DFT results

α-quartz SiO2(10-10) with 7.6 vicinal silanols per nm², etch step (*O)3Si(OH) + HF(g) + NH3(g) → (*O)2SiF(OH) + *OH + NH3(g) (HF breaking the Si-O back bond, with NH3 as the proton's relay), 1.31 nm² cell by HSE06-D3(BJ)//r2SCAN+rVV10 (remark: not checked against measurements; a better way to the gas may need less) => desorption energy of the gas-phase product 0.47 eV